Compound; Symmetry; System; Method; ⟨d_NN⟩ [Å]; z_max − z_min of the slab's atomic positions [Å]; Shortest interatomic distance [Å]
BeHgS2; Pna21; (100) surface, 12.8 Å film; HSE06; 2.172; 11.29; 1.984